DFT results

Within r2SCAN, La on Zr's site next to La on Zr's site in ZrSiO4 (space group I41/amd) is found to have a metastable (0/−1) level relative to the valence band maximum of 0.10 eV and a metastable (−1/−2) level relative to the valence band maximum of 0.48 eV.
Ca2AuSi3 (space group Fmmm, No. 69) was studied in r2SCAN, where its electric field gradient (EFG) Vzz at gold nuclei equals 38.0 ×10²¹ V/m², its Au quadrupolar asymmetry parameter ηQ equals 0.03, its unsigned quadrupole coupling constant (QCC) of Au equals 502 MHz and its highest ν_NQR(Au) equals 251 MHz.
Within r2SCAN + spin-orbit coupling, La2Ru3Zn (space group R-3m, No. 166) is found to have an anisotropy constant K of 1.30 MJ/m³ and a MAE of 0.31 meV per magnetic atom.
Within r2SCAN with HSE06 band edges, a fluorine-on-nitrogen antisite defect in ThNF (space group R-3m, No. 166) (at the allowed chemical potentials that minimize its formation energy) (remark: further charges may be stable) is found to have an E_f(q = +2, EF = E_VBM) of -4.39 eV.
MnHfV2O6 (space group P1, No. 1) was studied in r2SCAN, where its Curie transition temperature equals 167 K, its mean-field estimate of the ordering temperature equals 236 K, its Curie–Weiss temperature equals -136 K, its spin-wave bandwidth equals 101 meV, its spin-wave stiffness constant D equals 634 meV Å² and its A_exch equals 2.3 pJ/m.
Within r2SCAN+rVV10, HgGaSeBr (space group P3m1, No. 156) is found to have an electric field gradient (EFG) Vzz at mercury nuclei of 0.88 ×10²¹ V/m², a Hg quadrupolar asymmetry parameter ηQ of 0.00, an unsigned quadrupole coupling constant (QCC) of Hg of 8.19 MHz and a highest ν_NQR(Hg) of 4.09 MHz.
Within r2SCAN + spin-orbit coupling, VRh3In2 (space group P4/mmm, No. 123) is found to have a V orbital magnetic moment (spin quantization axis along b) of 0.004 μB.
Within r2SCAN + spin-orbit coupling, Fe6RhPd5 (space group Immm, No. 71) is found to have a Rh orbital magnetic moment (spin quantization axis along b) of 0.054 μB and an orbital moment of Rh for a-axis magnetisation of 0.051 μB.